Simulation summary

crystal; space group; system; functional; remark; result; measured
chalcopyrite CdSnP2; I-42d; -; r²SCAN+D3(BJ)-ATM; -; "theoretical largest energy gap near the Fermi level 0.839 eV; theoretical energy gap between occupied and unoccupied states 0.839 eV"; band gap 1.17 eV (chalcopyrite, 298 K, direct)
PdCu4In; F-43m, #216; Fe_Cu, on 1 of 16 sublattice sites; SevenNet-l3i5 (machine-learned potential); -; substitutional energy 0.79 eV; -
InGaAl2S4Se2; Cm; -; MACE-MPA-0+D3(BJ) (machine-learned potential); -; bulk modulus B 30 GPa; -
LaAuIn; Pnma, #62; (001)-oriented surface, 12.3-Å-thick slab; DFT (PBEsol); -; specific surface energy 1.12 J/m^2; -
SrMg2SnSi; I4mm, #107; Sb_Sn, on 1 of 5 sublattice sites; DFT (PBEsol); -; density of states N(E) averaged over approximately EF ± 0.4 eV 0.386 states/eV per atom; -
Ti2RhPtCu2Al2; P-4m2, #115; Ag_Pt, on 1 of 4 sublattice sites; DFT (PBEsol); -; density of states N(E) averaged over approximately EF ± 0.4 eV 0.535 states/eV per atom; -
Hf2RuGe2; P4/mbm, #127; (100)-oriented surface, 9.6-Å-thick slab; r2SCAN meta-GGA; -; WF 4.14 eV; -
Cd4HgS3Te2; Cm, #8; (010)-oriented surface, 6.5-Å-thick slab; r2SCAN meta-GGA; -; specific surface energy 0.34 J/m^2; -
Cd2ZnS3; Pmn21, #31; (100)-oriented surface, 8.0-Å-thick slab; HSE03; -; theoretical bandgap 2.71 eV; -
PdPbF6; R-3m, #166; (11-20)-oriented surface, 11.0-Å-thick slab; PET-MAD-S 1.6 (machine-learned potential); -; specific surface energy 0.25 J/m^2; -
HfSnS2Se2; C2/m, #12; P_S (next to 3 Sn), on 1 of 8 sublattice sites; HSE06+D3(BJ); doubtful: it includes the strain energy of another functional's geometry; substitutional energy 2.53 eV; -
Fe2RhAu; P4/mmm, #123; Ag_Au, on 1 of 8 sublattice sites; r2SCAN meta-GGA; -; "cell length a 3.883 Å; lattice parameter c 3.724 Å; avg. dopant–NN distance (12 neighbors) 2.709 Å; relative change in volume per atom -0.071 %"; -